| formula | space group | system | method | density of states N(E) averaged over approximately EF ± 0.4 eV [states/eV per atom] |
|---|---|---|---|---|
| In4N3As | Cm, #8 | - | SG4 | 0.093 |
| Cu2ZnSnSeTe3 | Cm, #8 | neutral Sn monovacancy (VSn), periodic cell with 32 atoms | r2SCAN meta-GGA | 0.447 |